| formula | case | theory | remark | result |
|---|---|---|---|---|
| non-crystalline SiO2 with 4.1 surface OH groups per square nanometer | reaction O-[C3H9Si]* + InMe3 → O-InMe2* + [C3H9Si]Me (InMe3 = trimethylindium) at a full inhibitor layer of (dimethylamino)trimethylsilane (bound by SiMe3(NMe2) + H* → SiC3H9* + C2H7N; 2.8 per nm²), surface cell area 1.45 nm² | HSE06-D3(BJ)//r2SCAN+rVV10 | not checked against measurements; one patch of a glass that a learned potential made; the slab has a lower form | transition-state energy (relative to the separated reactants) 1.66 eV; activation barrier (from the adsorbed state) 2.27 eV; reaction energy (from the separated reactants to the adsorbed products) -0.32 eV; reaction energy (from the separated reactants to the separated products) -0.12 eV |
| non-crystalline Al2O3 with 7.2 surface OH groups per square nanometer | reaction MoCl5 → MoCl4* + Cl* at a full inhibitor layer of ethanethiol (bound by EtSH + OH* → C2H5S* + H2O; 4.5 per nm²), surface cell area 1.11 nm² | rev-vdW-DF2//r2SCAN+rVV10 | not checked against measurements; from a constrained structure, not a true saddle; one patch of a glass that a learned potential made; the slab has a lower form | transition-state energy (relative to the separated reactants) 1.17 eV; activation barrier (from the adsorbed state) 2.21 eV; shift of the transition-state energy by the inhibitor (inhibited less uninhibited surface, each at its best site) 2.58 eV |
| amorphous Si3N4 with 4.3 NH2 and 4.3 NH per nm² | reaction Mo(CO)6 → MoC6O6(NH2)* (in which the surface's Si-N bond parts, with what it took from the surface in brackets) at a full inhibitor layer of acetic acid (bound by AcOH + NH2* → C2H3O2* + NH3; 4.3 per nm²), 1.16 nm² cell | r2SCAN+rVV10 | not checked against measurements; its edge-sharing tetrahedra may be unusually reactive; one patch of a glass that a learned potential made; the slab has a lower form | transition-state energy (relative to the separated reactants) 1.03 eV; activation barrier (from the adsorbed state) 1.65 eV; shift of the transition-state energy by the inhibitor (inhibited less uninhibited surface, each at its best site) 0.03 eV; reaction energy (from the separated reactants to the adsorbed products) -0.62 eV |
| clean (0001) surface of ruthenium | reaction RuCpEt(CO)2 → C9H9O2Ru* + H* (by C-H scission; RuCpEt(CO)2 = dicarbonyl(cyclopentadienyl)(ethyl)ruthenium) at a full inhibitor layer of acetic acid (bound by AcOH → C2H3O2* + ½ H2; 7.6 per nm²), less one molecule per cell,, surface cell area 1.57 nm² | r2SCAN+rVV10 | not checked against measurements | transition-state energy (relative to the separated reactants) 0.68 eV; activation barrier (from the adsorbed state) 1.19 eV; shift of the transition-state energy by the inhibitor (inhibited less uninhibited surface, each at its best site) 3.72 eV |